Calculated properties

When an O atom (of a hydroxyl; neighbours Zn at 1.97 Å (which has 4 O), In at 2.12 Å (4 O), In at 2.49 Å (6 O); H at 0.975 Å; 0.97 Å from the defect) at interstitial H (charge +1; as a hydroxyl; nearest metals Zn at 2.4 Å, In at 2.6 Å, In at 2.9 Å, In at 3.1 Å and Ga at 3.2 Å) in amorphous InGaZnO4 of low density (5.24 g/cm³) is calculated with r²SCAN (remark: such values missed their lab check; a learned potential made the glass), the quadrupole coupling C_Q of ¹⁷O is -6.35 MHz and the field-gradient asymmetry η is 0.50.

We ran HSE06 on r²SCAN geometries on an O atom (bonded to 2 In and 1 Ga at 1.85 to 2.14 Å) in amorphous oxide of In and Ga in the atomic ratio 1:1 (defect-free, quenched sample 3) (remark: such values missed their lab check; a learned potential made the glass) and found that its quadrupole coupling C_Q of ¹⁷O is 4.02 MHz.